Computed values

According to r²SCAN, Sr₄Bi₃SbO₁₂ (P1̄) has a density of 7.10 g/cm³, an energy above competing phases of 6 meV/atom and a cohesive energy of 4.65 eV/atom.
At the r²SCAN level, scandium cobalt germanide (ScCoGe) (P6̄2m) shows a density of 6.26 g/cm³, an energy above competing phases of 21 meV/atom and a states at Fermi level of 0.26 per eV per atom.
At the r²SCAN level, osmium telluride (OsTe₂) (Pa3̄) shows a density of 11.07 g/cm³, a cohesive energy of 4.35 eV/atom and a states at Fermi level of 0.015 per eV per atom.
According to r2SCAN+U, MgCrP₂O₇ (C2) has a density of 3.43 g/cm³ and an energy above competing phases of 25 meV/atom.
When Ge5Sb2Te8 (rock-salt type, Fm-3m) is measured, the density is 6.34 g/cm³ (single crystal, quenched metastable, disordered cation vacancies, X-ray density). At the r2SCAN+rVV10 level, Ge₅Sb₂Te₈ (P3̄m1) shows a density of 6.35 g/cm³, an energy above competing phases of 30 meV/atom and a cohesive energy of 3.12 eV/atom.
At the r2SCAN+rVV10 level, Nd₂AlTiO₅N (P2₁/m) shows a density of 6.75 g/cm³ and an energy above competing phases of 26 meV/atom.
At the r²SCAN level, Be₂B₂O₅ (Cmc2₁) shows a density of 3.09 g/cm³, an energy above competing phases of 71 meV/atom and a cohesive energy of 6.49 eV/atom.
According to r²SCAN, half-Heusler HfCoBi has a density of 12.74 g/cm³, an energy above competing phases of -47 meV/atom and a cohesive energy of 4.78 eV/atom.
At the r²SCAN level, Ru₆Au₇Ge₂Si₃ (P4/mmm) shows a density of 13.84 g/cm³, a cohesive energy of 4.86 eV/atom and a states at Fermi level of 0.364 per eV per atom.
According to r2SCAN+rVV10, SnGeS₂ (Cmcm) has a density of 3.92 g/cm³, an energy above competing phases of 141 meV/atom and a cohesive energy of 3.69 eV/atom.
At the r2SCAN+D3 level, platinum rhodium telluride (PtRhTe₃) (P6₃mc) shows a density of 9.96 g/cm³, an energy above competing phases of 81 meV/atom and a states at Fermi level of 0.41 per eV per atom.
According to r²SCAN, cadmium iridium oxide (CdIr₃O₈) (Cmmm) has a density of 10.03 g/cm³, an energy above competing phases of 63 meV/atom, a cohesive energy of 4.66 eV/atom and a states at Fermi level of 0.46 per eV per atom.
At the r²SCAN level, zirconium tin oxide (Zr₃SnO₈) (I4̄2m) shows a density of 6.32 g/cm³, an energy above competing phases of 54 meV/atom and a cohesive energy of 6.81 eV/atom.
According to r²SCAN, the Dy-Ni-Sn compound DyNiSn₄ (Cmmm) has a density of 8.29 g/cm³, an energy above competing phases of 131 meV/atom and a states at Fermi level of 0.38 per eV per atom.
According to vdW-DF3-opt2, Sr2ZrN2 (R-3m) has a density of 5.08 g/cm³, an energy above competing phases of 85 meV/atom and a states at Fermi level of 0.36 per eV per atom.
According to HSE06, the Sr-Pb compound Sr₂Pb (P6₃/mmc) has a density of 5.65 g/cm³ and an energy above competing phases of 40 meV/atom.
According to r²SCAN, Cu₄Se₅S (Pmmn) has a density of 5.86 g/cm³, an energy above competing phases of 71 meV/atom, a cohesive energy of 3.23 eV/atom and a states at Fermi level of 0.64 per eV per atom.
At the r²SCAN level, Rb2WO3(TeO3) (P-43m) shows a density of 5.88 g/cm³, an energy above competing phases of 38 meV/atom and a cohesive energy of 4.82 eV/atom.
According to r²SCAN, AgGeSbSe₃ (P2₁/c) has a density of 5.37 g/cm³, an energy above competing phases of 54 meV/atom and a cohesive energy of 3.01 eV/atom.
According to PBEsol, lithium magnesium gallium oxide (LiMgGa₁₀O₁₆) (C222₁) has a density of 5.70 g/cm³, an energy above competing phases of 27 meV/atom and a states at Fermi level of 0.04 per eV per atom.
According to r²SCAN, copper gold tungsten telluride (CuAuWTe₄) (P2₁/m) has a density of 8.17 g/cm³, an energy above competing phases of 122 meV/atom, a cohesive energy of 3.47 eV/atom and a states at Fermi level of 0.47 per eV per atom.
At the r²SCAN level, the Ni-Ga-Al compound Ni₃Ga₂Al (P2₁2₁2₁) shows a density of 7.82 g/cm³, an energy above competing phases of 18 meV/atom, a cohesive energy of 4.34 eV/atom and a states at Fermi level of 0.32 per eV per atom.
According to r2SCAN+rVV10, inverse perovskite Ba₃SiO has a density of 4.99 g/cm³, an energy above competing phases of -32 meV/atom and a cohesive energy of 4.32 eV/atom.
At the r²SCAN level, CaFe2O4-type CaGa₂O₄ shows a density of 5.61 g/cm³, an energy above competing phases of 0 meV/atom and a cohesive energy of 5.16 eV/atom.
At the r2SCAN+U level, CaCo2Sb2O8 (Cmce) shows a density of 5.18 g/cm³ and an energy above competing phases of 196 meV/atom.
According to r2SCAN+rVV10, Tl4Te2SeS (Pmc21) has a density of 8.11 g/cm³, an energy above competing phases of 36 meV/atom and a cohesive energy of 2.80 eV/atom.
At the r²SCAN level, LiMgCoNiGe2 (Pmm2) shows a density of 5.33 g/cm³, an energy above competing phases of 17 meV/atom, a cohesive energy of 3.69 eV/atom and a states at Fermi level of 0.34 per eV per atom.
At the r²SCAN level, BiAlTeO6 (P-31c) shows a density of 6.81 g/cm³, an energy above competing phases of -12 meV/atom and a cohesive energy of 4.63 eV/atom.
According to r²SCAN, NdAl(BO3)2 (R-3) has a density of 4.67 g/cm³ and an energy above competing phases of 19 meV/atom.
According to r²SCAN, the Ni-Be compound NiBe₃ (Pmma) has a density of 4.27 g/cm³, an energy above competing phases of 9 meV/atom, a cohesive energy of 4.30 eV/atom and a states at Fermi level of 0.21 per eV per atom.
According to r²SCAN, LuBi3O6 (P2/c) has a density of 8.81 g/cm³, an energy above competing phases of 30 meV/atom and a cohesive energy of 4.72 eV/atom.
At the r2SCAN+U level, Ca₂AgNi₂V₂O₈(AsO₄) (Ibca) shows a density of 4.72 g/cm³ and an energy above competing phases of 10 meV/atom.